compound	symmetry	case	theory	isotropic ¹¹B hyperfine coupling constant [MHz]	axial part b of the boron-11 hyperfine tensor (where A∥ = a + 2b) [MHz]	¹¹B quadrupolar coupling constant CQ [MHz]	Voronoi atomic spin population ρ [electrons]
h-BN	P6_3/mmc	defect pair of an Al atom occupying a B lattice site and a C atom occupying a B lattice site, at the measured lattice, charge 0, spin 1/2, about C1 symmetry, nucleus: B with 3 N at 1.43 to 1.44 Å, 2.47 Å from the atom with the most spin	DD-PBE0 on HSE06 geometries	2.42	1.84	3.52	0.032